Compound; Case; Method; Remark; Nearest-neighbour Si–Y distance, charge state -1 [Å]; off-center distance of the Si dopant, charge state -1 [Å]; Nearest-neighbour Si–Y distance, charge state -2 [Å]; off-center distance of the Si dopant, charge state -2 [Å]; Nearest-neighbour Si–Y distance, charge state -3 [Å]; off-center distance of the Si dopant, charge state -3 [Å]
rhombohedral yttrium oxyfluoride; substitutional silicon impurity at the oxygen site; DFT (r2SCAN); this charge state isn't settled; 2.55; 0.50; 2.52; 0.62; 2.53; 0.63